Calculated properties

When the aluminum tungsten oxide AlWO4 (Pmn21, orthorhombic) is calculated with r2SCAN+U, the calculated band gap is 1.6 eV.

We ran DD-r2SCANH with spin-orbit coupling on RbLi2I2Br (Imm2, orthorhombic) and found that its calculated band gap is 6.5 eV.

We ran r2SCAN+U on the potassium lanthanum copper oxide KLa2CuO4 (P-3m1, trigonal) and found that its calculated band gap is 3.6 eV.

When the lithium lutetium tantalum nitride LiLuTaN3 (C2, monoclinic) is calculated with HSE, the calculated band gap is 2.1 eV.